Calculated properties

1. unmodified MgO (100) surface, ordered monolayer of the thiol C12H26S (R-SH → RS* + H*, R = dodecyl, H* on a surface anion), 4.55 molecules per nm², 2 per cell: rev-vdW-DF2 (remark: this kind of calculation missed its lab check; protons moved, so the layer isn't quite the equation's product) d$_{SAM}$ (top uncoated-surface atom to top adsorbate atom, excl. H) 14.7 angstrom
2. bare (111)-oriented rhodium surface, ordered monolayer of the phosphonic acid C18H39O3P (R-PO(OH)2 → RPO3* + H2, R = octadecyl), 4.02 molecules per nm², 1 per cell: rev-vdW-DF2 (remark: this kind of calculation missed its lab check) d$_{SAM}$ (top uncoated-surface atom to top adsorbate atom, excl. H) 19.4 angstrom
3. bare (100)-oriented copper surface, ordered monolayer of the carboxylic acid C12H22O2 (R-COOH → RCOO* + ½ H2, R = undec-10-enyl), 3.94 molecules per nm², 1 per cell: rev-vdW-DF2 (remark: this kind of calculation missed its lab check) d$_{SAM}$ (top uncoated-surface atom to top adsorbate atom, excl. H) 11.4 angstrom
4. bare La$_{2}$O$_{3}$(0001) in its hexagonal polymorph, ordered monolayer of the phosphonic acid C6H7O3P (R-PO(OH)2 → RPO3H* + H*, R = phenyl, H* on a surface anion), 3.74 molecules per nm², 2 per cell: rev-vdW-DF2 (remark: this kind of calculation missed its lab check; protons moved, so the layer isn't quite the equation's product; includes a rearrangement of the surface) d$_{SAM}$ (top uncoated-surface atom to top adsorbate atom, excl. H) 6.3 angstrom
5. hydroxylated rutile SnO2(110), with 4.7 terminal OH and 4.7 bridging OH per nm², ordered monolayer of the silanetriol C8H20O3Si (O-H* + R-Si(OH)3 → O-Si(OH)2R* + H2O, R = octyl), 4.66 molecules per nm², 2 per cell: rev-vdW-DF2 (remark: this kind of calculation missed its lab check; sensitive to the slab's thickness; the silanes aren't cross-linked) d$_{SAM}$ (top uncoated-surface atom to top adsorbate atom, excl. H) 11.3 angstrom
6. bare (111)-oriented gold surface, ordered monolayer of the amine C12H27N (R-NH2 → RNH2*, R = dodecyl), 3.92 molecules per nm², 2 per cell: rev-vdW-DF2 (remark: this kind of calculation missed its lab check; without the herringbone reconstruction) d$_{SAM}$ (top uncoated-surface atom to top adsorbate atom, excl. H) 12.3 angstrom
7. unmodified RuAl (110) surface, ordered monolayer of the phosphonic acid C6H7O3P (R-PO(OH)2 → RPO3* + H2, R = phenyl), 3.99 molecules per nm², 2 per cell: rev-vdW-DF2 (remark: this kind of calculation missed its lab check; r2SCAN+rVV10's magnetism here may be an artefact) d$_{SAM}$ (top uncoated-surface atom to top adsorbate atom, excl. H) 6.9 angstrom
8. bare Ag(111), ordered monolayer of the alcohol C10H5F17O (R-OH → RO* + ½ H2, R = 1H,1H,2H,2H-perfluorodecyl), 2.32 molecules per nm², 1 per cell: rev-vdW-DF2 (remark: this kind of calculation missed its lab check) d$_{SAM}$ (top uncoated-surface atom to top adsorbate atom, excl. H) 10.4 angstrom
9. bare Ni(111), ordered monolayer of the phosphonic acid C8H19O3P (R-PO(OH)2 → RPO3* + H2, R = octyl), 4.81 molecules per nm², 1 per cell: rev-vdW-DF2 (remark: this kind of calculation missed its lab check) d$_{SAM}$ (top uncoated-surface atom to top adsorbate atom, excl. H) 10.9 angstrom
10. hexagonal 4H-SiC(0001) with one OH per top-layer Si, ordered monolayer of the aminosilane C15H35NSi (O-H* + R-SiMe2(NMe2) → O-SiMe2R* + HNMe2, R = undecyl), 3.05 molecules per nm², 1 per cell: rev-vdW-DF2 (remark: this kind of calculation missed its lab check; on the hexagonally stacked one of this polytype's two terraces; the reference surface relaxed to a lower form) d$_{SAM}$ (top uncoated-surface atom to top adsorbate atom, excl. H) 11.2 angstrom
11. unmodified TiC (100) surface, ordered monolayer of the phosphonic acid C8H19O3P (R-PO(OH)2 → RPO3H* + ½ H2, R = octyl), 4.29 molecules per nm², 2 per cell: rev-vdW-DF2 (remark: this kind of calculation missed its lab check) d$_{SAM}$ (top uncoated-surface atom to top adsorbate atom, excl. H) 10.8 angstrom
12. bare AlN(10-10), ordered monolayer of the phosphonic acid C12H11O3P (R-PO(OH)2 → RPO3H* + H*, R = biphenyl-4-yl, H* on a surface anion), 4.32 molecules per nm², 2 per cell: rev-vdW-DF2 (remark: this kind of calculation missed its lab check; protons moved, so the layer isn't quite the equation's product; the molecules pull a cation off the surface, and may etch it) d$_{SAM}$ (top uncoated-surface atom to top adsorbate atom, excl. H) 11.2 angstrom
13. bare NiAl(110), ordered monolayer of the phosphonic acid C11H25O3P (R-PO(OH)2 → RPO3H* + ½ H2, R = undecyl), 3.46 molecules per nm², 2 per cell: rev-vdW-DF2 (remark: this kind of calculation missed its lab check) d$_{SAM}$ (top uncoated-surface atom to top adsorbate atom, excl. H) 12.8 angstrom
14. bare Pd(111), ordered monolayer of the phosphonic acid C18H39O3P (R-PO(OH)2 → RPO3H* + ½ H2, R = octadecyl), 3.81 molecules per nm², 1 per cell: rev-vdW-DF2 (remark: this kind of calculation missed its lab check; r2SCAN+rVV10's magnetism here may be an artefact) d$_{SAM}$ (top uncoated-surface atom to top adsorbate atom, excl. H) 18.1 angstrom
15. Ge(100)-(2×1), with one H on each dimer atom, ordered monolayer of the alkene C13H26O (Ge-H* + R-CH=CH2 → Ge-CH2CH2R*, R = 11-hydroxyundecyl), 3.13 molecules per nm², 1 per cell: rev-vdW-DF2 (remark: this kind of calculation missed its lab check) d$_{SAM}$ (top uncoated-surface atom to top adsorbate atom, excl. H) 10.3 angstrom
16. clean monoclinic HfO$_{2}$(001), ordered monolayer of the carboxylic acid C7H5F9O2 (R-COOH → RCOO* + H*, R = 1H,1H,2H,2H-perfluorohexyl, H* on a surface anion), 2.53 molecules per nm², 2 per cell: rev-vdW-DF2 (remark: this kind of calculation missed its lab check; includes a rearrangement of the surface) d$_{SAM}$ (top uncoated-surface atom to top adsorbate atom, excl. H) 7.0 angstrom
17. unmodified TiN (100) surface, ordered monolayer of the phosphonic acid C7H9O3P (R-PO(OH)2 → RPO3H* + ½ H2, R = benzyl), 3.74 molecules per nm², 1 per cell: rev-vdW-DF2 (remark: this kind of calculation missed its lab check) d$_{SAM}$ (top uncoated-surface atom to top adsorbate atom, excl. H) 7.3 angstrom
18. bare WC(0001), ending in W, ordered monolayer of the thiol C10H5F17S (R-SH → RS* + ½ H2, R = 1H,1H,2H,2H-perfluorodecyl), 2.73 molecules per nm², 1 per cell: rev-vdW-DF2 (remark: this kind of calculation missed its lab check) d$_{SAM}$ (top uncoated-surface atom to top adsorbate atom, excl. H) 11.7 angstrom
19. bare Ir(111), ordered monolayer of the phosphonic acid C2H7O3P (R-PO(OH)2 → RPO3H* + ½ H2, R = ethyl), 3.93 molecules per nm², 1 per cell: rev-vdW-DF2 (remark: this kind of calculation missed its lab check) d$_{SAM}$ (top uncoated-surface atom to top adsorbate atom, excl. H) 4.5 angstrom
20. bare ZnO(10$\bar{1}$0) in the wurtzite structure, ordered monolayer of the thiol C6H5F9S (R-SH → RS* + H*, R = 1H,1H,2H,2H-perfluorohexyl, H* on a surface anion), 2.39 molecules per nm², 2 per cell: rev-vdW-DF2 (remark: this kind of calculation missed its lab check) d$_{SAM}$ (top uncoated-surface atom to top adsorbate atom, excl. H) 6.8 angstrom
21. bare rutile GeO2(110), ordered monolayer of the sulfonic acid C8H18O3S (R-SO3H → RSO3* + H*, R = octyl, H* on a surface anion), 3.74 molecules per nm², 2 per cell: rev-vdW-DF2 (remark: this kind of calculation missed its lab check; sensitive to the slab's thickness) d$_{SAM}$ (top uncoated-surface atom to top adsorbate atom, excl. H) 9.2 angstrom
22. bare (111)-oriented aluminum surface, ordered monolayer of the amine C6H7N (R-NH2 → RNH2*, R = phenyl), 4.84 molecules per nm², 2 per cell: rev-vdW-DF2 (remark: this kind of calculation missed its lab check; not every molecule is bonded to the surface) d$_{SAM}$ (top uncoated-surface atom to top adsorbate atom, excl. H) 6.5 angstrom
23. bare (0001)-oriented rhenium surface, ordered monolayer of the amine C10H6F17N (R-NH2 → RNH2*, R = 1H,1H,2H,2H-perfluorodecyl), 3.05 molecules per nm², 1 per cell: rev-vdW-DF2 (remark: this kind of calculation missed its lab check) d$_{SAM}$ (top uncoated-surface atom to top adsorbate atom, excl. H) 12.3 angstrom
24. TiO$_{2}$ (anatase, (101) surface, no adsorbates), ordered monolayer of the thiol C6H5F9S (R-SH → RS* + H*, R = 1H,1H,2H,2H-perfluorohexyl, H* on a surface anion), 3.45 molecules per nm², 2 per cell: rev-vdW-DF2 (remark: this kind of calculation missed its lab check; protons moved, so the layer isn't quite the equation's product) d$_{SAM}$ (top uncoated-surface atom to top adsorbate atom, excl. H) 8.7 angstrom
25. clean β-Mo$_{2}$N(001), ordered monolayer of the phosphonic acid C12H27O3P (R-PO(OH)2 → RPO3H* + ½ H2, R = dodecyl), 3.69 molecules per nm², 2 per cell: rev-vdW-DF2 (remark: this kind of calculation missed its lab check; r2SCAN+rVV10's magnetism here may be an artefact; protons moved, so the layer isn't quite the equation's product) d$_{SAM}$ (top uncoated-surface atom to top adsorbate atom, excl. H) 13.4 angstrom
26. clean monoclinic ZrO$_{2}$(001), ordered monolayer of the amine C12H27N (R-NH2 → RNH2*, R = dodecyl), 2.48 molecules per nm², 2 per cell: rev-vdW-DF2 (remark: this kind of calculation missed its lab check; includes a rearrangement of the surface) d$_{SAM}$ (top uncoated-surface atom to top adsorbate atom, excl. H) 8.5 angstrom
27. bare tetragonal SrTiO3(001), TiO2-ended, ordered monolayer of the thiol C12H26S (R-SH → RS* + H*, R = dodecyl, H* on a surface anion), 3.3 molecules per nm², 1 per cell: rev-vdW-DF2 (remark: this kind of calculation missed its lab check) d$_{SAM}$ (top uncoated-surface atom to top adsorbate atom, excl. H) 11.8 angstrom